Simulation summary

At the r2SCAN+rVV10 level, Rb4Ca3Br10 (I4/mmm) shows a formation energy of -2.2 eV per atom.